rev-vdW-DF2 predicts that subsurface interstitial O under the Si-terminated C49-TiSi2(021) surface (axes a < c < b, the most weakly bound atom of an adsorbed layer of 4.9 O atoms/nm² (4 per cell), with the others left on the surface, most stable site up to 2.37 Å deep) (remark: this method missed its lab check on pure metals; the real surface would probably be partly covered by its own adatoms) has an energy relative to O on the surface of 1.93 eV.